Calculated properties

AlO₆Sc₃ [R3̄] was studied in r2SCAN0, where its volume equals 10.8 Å³/atom. Within HSE06, tetragonal Bi₄O₁₅SrTi₄ is found to have a calculated least direct gap of 3.53 eV, a calculated band gap with spin-orbit coupling of 2.44 eV, a density of 7.62 g/cm³ and an energy above competing phases of 54 meV/atom. Experimentally, Bi4O15SrTi4 (orthorhombic, four-layer bismuth layer structure, Cmc21) has a density of 7.4456 g/cm³ (ceramic, X-ray density, X-ray diffraction). The (202̄1) surface plane of hexagonal FeGe was studied in r²SCAN, where its surface energy equals 1.38 J/m2. Within HSE06, Ge is found to have a complexity factor of the electrons in HSE06 of 10.0, an electron mass in HSE06, in the lightest direction of 0.12 mₑ, an electron mass in HSE06, in the heaviest direction of 0.12 mₑ, a least vertical distance from the electrons' band to the next, near its edge, in HSE06 of 2.21 eV, an assured complexity factor of the electrons in HSE06 of 1 and an assured density-of-states mass of the electrons in HSE06 of 0.06 mₑ.